1. glassy InGaZnO4, O atom (bonded to 2 In and 1 Ga at 1.79 to 2.17 Å), defect-free, quenched sample 4: HSE06 on r²SCAN geometries (remark: such values missed their lab check; a learned potential made the glass) C_Q (e²qQ/h) of ¹⁷O 3.92 MHz